Calculated properties

Compound; Space group; expt.; Functional; Result
Sb2Te3; C2/m; Sb2Te3 (R-3m): density = 6.5 g/cm³ (300 K); r²SCAN+D4; ρ_calc 6.06 g/cc
GdAlTiO5; Pbam; -; r²SCAN+U; "ρ_calc 5.80 g/cc; energy above the convex hull of competing phases 10 meV/atom"
Hg3WO5; P3m1; -; r2SCAN; "ρ_calc 9.46 g/cc; energy above the convex hull of competing phases 94 meV/atom; cohesion energy 3.78 eV atom⁻¹"
LiPt4Sn7; P-43m; -; r2SCAN; "ρ_calc 10.24 g/cc; energy above the convex hull of competing phases 19 meV/atom; cohesion energy 4.44 eV atom⁻¹; density of states at the Fermi level 0.28 per eV per atom"